* otherwise H-covered diamond(110), reaction Br* + H* → HBr(g) (recombinative desorption) at two bonded surface atoms (C-Br and C-H), 1.07 nm² cell: r2SCAN+rVV10 (remark: not checked against measurements; the surface rearranged as it relaxed) reaction energy to the separated products 2.51 eV
* MoCl4* dissociation to MoCl3* + Cl* on NH/Mo(110) with 10.7 NH species/nm², 1.12 nm² cell: RPBE//rev-vdW-DF2 (remark: an adsorbed state may be short-lived) activation energy from the adsorbed reactant 0.03 eV
* 4H-SiC (space group P6_3mc), complex of a phosphorus substitutional on silicon and a silicon vacancy, on the hexagonal site of Si and the quasi-cubic site of Si, net spin 3 μB at charge 0 and 2 μB at charge -1, in a metastable form at charge 0: r2SCAN (remark: from an extrapolated curve; such barriers missed their lab check, and real ones can be far lower) classical electron capture barrier at charge 0 from the configuration coordinate diagram 1.04 eV
* interstitial H in amorphous InGaZnO4 (cooled at 270 K/ps), 168-atom sample no. 5: HSE06 (relaxed in HSE06) (remark: a learned potential made the glass; the activation energy is too high, to judge by measurements) percolation barrier for migration, referenced to the deepest site, charge +1 0.99 eV
* an extra O atom in amorphous Ti42Si8N50, in one cell, at the highest saddle of the easiest endless path, with nearby atoms Ti 2.01, Si 2.02, Ti 2.03 Å away, without zero-point energy: PBEsol on rescaled r2SCAN geometries (remark: not checked against measurements; a most stable site has a host atom moved to another place, and a lower one may have been missed; for H in metallic glasses such barriers are mostly above the measured ones; a learned potential made the glass) activation energy for diffusion 2.51 eV
* the aqueous oxidation of the Si-H bond of SiH2(NH2)-H (a cluster model of hydrogen-rich nitride or polysilazane) by HO2⁻, 3 further explicit waters, etchant at 1 mol/L, multistep oxidation: ωB97M-V/C-PCM//B3LYP-D4 (remark: this method missed its lab check) G_rel of the reactant complex (RC) at 25 °C, with the infinitely separated reactants set to zero 16.6 kJ mol⁻¹, free energy of intermediate 1 (adduct) at 25 °C with respect to the separated reactants 10.5 kJ mol⁻¹, G_rel of the 2nd TS (H transfer, 25 °C, reference: reactants at infinite separation) 19.9 kJ mol⁻¹, ΔG(IM2) relative to isolated reactants (adduct, T = 25 °C) -17.2 kJ mol⁻¹, ΔG(TS3, Si–O formation) vs. separated reactants at 25 °C 27.3 kJ mol⁻¹, Gibbs energy ΔG at 25 °C of the third intermediate (an adduct) referenced to infinitely separated reactants -10.8 kJ mol⁻¹
* reaction Rh(cod)(Cp)* → Rh(cyclo[CH2CH2CHCHCH2CHCHCH])(Cp)* + H* on Rh(211) precovered with 11.2 H per nm², 1.78 nm² cell, cod: 1,5-cyclooctadiene: optB88-vdW//rev-vdW-DF2 (remark: the same calculation in rev-vdW-DF2 missed its lab check on clean surfaces' barriers; an adsorbate's ring lies on the surface, and has nearly left its metal; the barrier may be too high, as the path starts above the reactants' lowest state) activation energy from the adsorbed reactant 1.00 eV
* O vacancy near the interface of HfO2/SiO2 on Si(001) (model 2), 0.6 Å into the amorphous SiO2 from interface 3, the second interface of SiO2 with HfO2, at a site bonded to 1 Hf + 1 Si: HISS (remark: one site in one model; a nearby site is lower; a lower state of another sort isn't counted; the same calculation in HSE06 missed its lab check) thermodynamic charge-state transition energy (+2/0) from the top of the silicon valence band 0.12 eV
* Ge(100)-(2×1), with one F on each dimer atom, etch step Br2(g) → Br (on a further Ge and a further Ge) + Br (on the site's own Ge), with the surface's Ge-Ge parted, and Ge-F formed (the first reaction of Br2 near the Ge-Ge back bond of (*Ge)2GeF2; once the site has reacted with 1 F2), 1.28 nm² cell: r2SCAN+rVV10 change in zero-point energy from the adsorbed reactant to the transition state -0.01 eV, change in zero-point energy from the separated reactants to the transition state 0.01 eV, zero-point vibrational energy (ZPVE) correction to the pre-reaction adsorption energy 0.01 eV, change in zero-point energy from the separated reactants to the product 0.00 eV
* gas-phase dissociation Co(iPr-amd)2 → Co(iPr-amd) + iPr-amd, iPr-amd: N,N'-diisopropylacetamidinato: ωB97M-V//ωB97X-D3(BJ) (remark: not checked against measurements) dissociation energy at 0 K 4.26 eV
* aqueous Si-Si bond cleavage of SiF2-Si by water with H3PO4 assisting, ten-atom silicon cage capped with H, edge site, as on the (100) face (cluster model), 3 further explicit waters, etchant at 1 mol/L, associative path: PBE0-D3(BJ)/SMD//B3LYP-D4 (remark: this method missed its lab check) G_rel of the reactant complex (RC) at 25 °C, with the infinitely separated reactants set to zero 28.5 kJ mol⁻¹, relative Gibbs free energy of TS1 (Si-O bond forming and 2 H transfers, 25 °C, separated reactants set to zero) 59.3 kJ mol⁻¹, Gibbs free energy of the intermediate (adduct) relative to the separated reactants at 25 °C 36.6 kJ mol⁻¹, ΔG‡ of TS2 for Si–Si scission with 2 H transfers at 25 °C, measured from the separated reactants 80.5 kJ mol⁻¹, G(product complex) − G(separated reactants) at 25 °C -51.4 kJ mol⁻¹
* α-cristobalite SiO2(101) at 4.9 single silanols nm⁻² after addition of HF (2.5 nm⁻²), one impact of a neutral 25 eV Ar atom, incident along the normal, on a line that passes 1.30 Å from O 1.1 Å below the top and 0.26 Å from Si 2.1 Å below the top, slab at 0 K: r2SCAN molecular dynamics (remark: not checked against measurements; one trajectory, not a mean) E_kin(reflected Ar) 2.13 eV, energy ratio E1/E0 of the scattered Ar projectile 8.5 %, final polar angle of the scattered Ar atom relative to the surface normal 29 deg, total scattering angle of reflected Ar with respect to the incident beam direction 151 deg
* a-In–Ga–Zn–O with cation ratio In:Ga:Zn = 5:1:3, O atom (bonded to 4 In; 2.43 Å from the defect) at an O vacancy (charge +2; the missing O was bonded to 2 In and 2 Zn; nearest metals Zn at 2.4 Å, In at 2.6 Å, Zn at 2.6 Å, In at 2.7 Å and In at 3.3 Å): HSE06 on r2SCAN geometries (remark: such values missed their lab check; a learned potential made the glass; includes a lasting rearrangement of the glass) ¹⁷O quadrupolar coupling constant C_Q -3.40 MHz
* diamond cubic Si (space group Fd-3m), molybdenum on a lattice site, charge -1, 1 unpaired electron, no free-carrier scattering, 1e20 defects/cm³: HSE06 (partly with r2SCAN force constants) + T-matrix and Boltzmann transport (remark: the same calculation in r2SCAN missed its lab check on dopants that give free carriers; leaves out scattering by the defect's spin or reorientation; from a small supercell, whose images affect the defect strongly; the force constants are rough) LTC at 300 K with the defect modelled solely by its mass difference ΔM 91.5 W m-1 K-1, lattice thermal conductivity at 300 K with defect scattering from force-constant changes only 108 W m-1 K-1
* amorphous In-Ga-Zn oxide (In:Ga:Zn = 2:1:3), O atom (bonded to 2 In and 2 Zn; 3.09 Å from the defect) at an O vacancy (charge +2; the missing O was bonded to 1 In and 3 Zn; nearest metals Zn at 1.9 Å, Zn at 2.1 Å, In at 2.5 Å, Zn at 2.6 Å and Zn at 3.1 Å): r2SCAN (remark: such values missed their lab check; a learned potential made the glass) ¹⁷O quadrupolar coupling constant C_Q -1.59 MHz, electric field gradient asymmetry parameter 0.77
* amorphous-phase As2Se3, reaction As-Se + HCl → As-Cl + H-Se of one molecule with one As-Se bond, at one 2.42 Å bond picked as typical, with the attacked As bonded to 3 Se, and the leaving Se to 2 As at an angle of 100° to the bond, with the molecule beside it, before it reacts: r2SCAN+rVV10 (remark: a learned potential made the glass) internuclear distance r between the attacked arsenic and the leaving selenium 2.49 Å, As–Cl distance (attacked atom to the molecule's Cl) 3.33 Å, r(Cl_mol···H_transferred) 1.35 Å, d(Se_leaving–H_transferred) 2.02 Å
* amorphous In-Ga-Zn oxide (In:Ga:Zn = 3:1:1), In atom (bonded to 5 O at 2.06 to 2.33 Å), defect-free, quenched sample 5: r2SCAN with semicore states (remark: such values missed their lab check, which had only other elements; a learned potential made the glass) ¹¹⁵In quadrupole coupling C_Q (eQV_zz/h) -217 MHz
* a single Nb adatom on monolayer MoSe2: r2SCAN+rVV10 minimum adatom–Se distance in the ground-state adsorption geometry 2.50 Å, had at the global-minimum site (zero at the clean surface's outermost atom) 1.51 Å, Bader partial charge at the energetically preferred site 0.92 e, size of the adatom's Hirshfeld spin moment at its lowest-energy binding site 2.81 μB
* fluorinated bixbyite Y2O3(111), with 3.1 F per nm², reaction Y* + 3 F* + 3 HI(g) → Y vacancy + YI3(g) + 3 HF(g) at a top Y atom (originally bonded to 3 O and 3 F), 1.94 nm² cell: HSE06-D3(BJ)//r2SCAN+rVV10 (remark: r2SCAN+rVV10 missed its lab check on which materials etch) energy of the overall reaction per atom removed 8.51 eV
* the reaction SiCl3* → SiCl2* + Cl* on Si/Ti-terminated Ti5Si3(0001): harmonic transition-state theory on optB88-vdW//rev-vdW-DF2 (remark: the same calculation in rev-vdW-DF2 missed its lab check on barriers; the program warned about an electronic state; the barrier may be too low, as DFT didn't follow the whole path) log10 kf(200 °C) in s⁻¹ 6.8, log10 kf(300 °C) in s⁻¹ 7.8, log10 kf(400 °C) in s⁻¹ 8.6, log10 of the reverse rate constant in s⁻¹ at 300 °C, per site at unit coverages -5.0
* wurtzite BeO (space group P6_3mc), migration of the molybdenum interstitial, path: the lowest for long-range travel within one plane, charge +2: HSE06 (remark: the supercell may bias an open shell's anisotropy; not checked against measurements) ∂Em/∂ε_biax in the (001) plane, tensile strain positive -61 meV/%, lowest (signed) strain coefficient of the migration energy among orientations, under uniaxial tension along [100] -70 meV/%, (∂Em/∂ε)_max over orientations, uniaxial stress along [100], tension positive 41 meV/%
* zinc-blende GaP, complex of a zinc substitutional on gallium and a phosphorus vacancy, in its lowest form at each charge: HSE06 (remark: not checked against measurements) hydrostatic strain-induced shift in formation energy for charge state q = +2 at ΔV/V = -1.5%, with EF at the valence band maximum 146 meV, hydrostatic strain-induced shift in formation energy for charge state q = +2 at ΔV/V = +1.5%, with EF at the valence band maximum -150 meV, ΔEf at -2% biaxial strain in the (001) plane, lowest-energy defect orientation, q = +2, EF = E_VBM 338 meV, ΔEf at +2% biaxial strain in the (001) plane, lowest-energy defect orientation, q = +2, EF = E_VBM 7 meV, change in defect formation energy at -1% strain under uniaxial stress along [110] for charge state +2, most favorable orientation, Fermi level at the VBM 159 meV, change in defect formation energy at +1% strain under uniaxial stress along [110] for charge state +2, most favorable orientation, Fermi level at the VBM -3 meV
* tetragonal SrTiO3 (space group I4/mcm), Ag on Ti's site, charge 0, spin 1/2, about C1 symmetry, nucleus: Ti with 6 O at 1.87 to 2.05 Å, 3.96 Å from the atom with the most spin, mean of 2 alike: PBEsol on HSE06 geometries (remark: hardly checked against measurements for such a metal; this charge is never the stable one; some of the distortion may be the host's own) isotropic HFCC of titanium-47 -10.3 MHz, dipolar hyperfine constant T for ⁴⁷Ti (A∥ = a_iso + 2T) -2.64 MHz
* a-In–Ga–Zn–O with cation ratio In:Ga:Zn = 5:1:6, In atom (bonded to 6 O at 2.11 to 2.34 Å), defect-free, quenched sample 6: LAK on r2SCAN geometries (remark: such values missed their lab check, which had only other elements; a learned potential made the glass) ¹¹⁵In quadrupole coupling C_Q (eQV_zz/h) -119 MHz
* Ti(CH3CH(CH3)O)4 adsorbed on Si-terminated C54-TiSi2(111) precovered with 2.8 CH3CH(CH3)O per nm², 1.82 nm² cell: RPBE//rev-vdW-DF2 (remark: the same calculation in rev-vdW-DF2 missed its lab check on clean surfaces; the surface itself rearranges; the search may have missed a lower arrangement of the layer; the clean surface was searched harder than the layer; it binds differently on the clean surface) weakening of adsorption relative to the clean surface (positive if weaker) 0.66 eV
* decomposition of SiH3CH3* to SiH2CH3* + H* over silicon-terminated tetragonal WSi2(112) with preadsorbed fluorine (16.9 atoms/nm²), 1.24 nm² cell: optB88-vdW//rev-vdW-DF2 (remark: the same calculation in rev-vdW-DF2 missed its lab check on clean surfaces' barriers; the layer has a lower arrangement that the search missed; the surface itself rearranges; counts from the reactant's rearranged layer; the top may be too high, as its layer is in a higher form than the reactant's; may include a further rebuilding of the surface; it binds differently on the clean surface) transition-state energy relative to that on the clean surface, both referenced to the gas phase 1.38 eV
* amorphous GeSe, reaction Ge-Se + HF → Ge-F + H-Se of one molecule with one Ge-Se bond, at one 2.37 Å bond picked for a low transition state, with the attacked Ge bonded to 2 Se and 2 Ge, and the leaving Se to 2 Ge at an angle of 113° to the bond: PBE0-D3(BJ) on r2SCAN+rVV10 geometries (remark: a learned potential made the glass) computed gamma-point energy gap of the simulation cell before exposure to the molecule 1.99 eV, computed band gap Eg of the simulation cell (Γ point, pre-reactive complex) 2.00 eV
* O_i point defect near the interface of a-Al2O3 on a-SiO2, 5.5 Å into the amorphous Al2O3 from interface 2, bonded to 1 O at charge +2, bonded to 2 Al at charge -2: TASK (remark: one site in one model; the glass itself may hold the carrier; includes a wider rearrangement of the stack; not converged with the cell's size; the same calculation in HSE06 missed its lab check) (+1/0) charge transition level above the VBM of amorphous Al2O3 0.65 eV
* W5Si3 (space group I4/mcm), W5Si3-type structure, in shear on (110) along [1-11], other stresses relaxed: r2SCAN strain perpendicular to the slip plane at a shear strain of 1.4% 0.0 %, strain perpendicular to the slip plane at a shear strain of 3.5% 0.1 %, strain perpendicular to the slip plane at a shear strain of 7% 0.4 %, strain perpendicular to the slip plane at a shear strain of 10.5% 0.8 %, strain perpendicular to the slip plane at a shear strain of 14% 1.5 %, strain perpendicular to the slip plane at a shear strain of 17.5% 2.5 %
* ordered AlSb0.5As0.5 (space group P-4m2), tungsten substitutional on aluminum, an ordered alloy: DD-RSH-CAM ZPL energy for hole capture by the 0 charge state 0.74 eV, structural relaxation energy after a defect of charge 0 captures a hole 0.23 eV, mean phonon energy of the q → q + 1 hole-capture transition with q = 0 26 meV, lower limit on the Huang–Rhys factor for hole capture by a center of charge 0 8.9, ΔEb (classical, nonradiative hole capture, q = 0) 0.29 eV, vertical emission energy for radiative hole capture by the 0 state 0.51 eV
* gaseous Co(EtCp)(OH), name: (ethylcyclopentadienyl)(hydroxo)cobalt: ωB97M-V//ωB97X-D3(BJ) (remark: the doublet is spin-contaminated, so the true gap may differ much) doublet-state electronic energy with respect to the quartet state 0.61 eV
* bare amorphous Al2O3, surface Al atom (bonded to 4 O; 2.4 Å below the adsorbate-free surface's top heavy atom) beside reacted InMe3 (split into C2H6In (on O) and CH3 (on Al)), coverage 0.90 per nm²: PBEsol ΔSCF on r2SCAN+rVV10 geometries (remark: its lab check passed, but had no case like this; one small patch, and a learned potential made the glass; other products may be lower) Al 2p3/2 binding energy shift relative to the substrate peak 0.30 eV